PET-OMAD-S+D3(BJ) (machine-learned potential) gives SrCaTe₂ (P4/mmm) a formation enthalpy of -1.71 eV atom⁻¹. r2SCAN predicts that ScZnAlO4 (R3m) has a formation enthalpy of -3.05 eV atom⁻¹. HSE06 gives HfAgZn (P-6m2) (remark: doubtful: it includes the strain energy of another functional's geometry) a formation enthalpy of -0.04 eV atom⁻¹. PBEsol gives NaAlTe₂ (C2) a formation enthalpy of -0.59 eV atom⁻¹.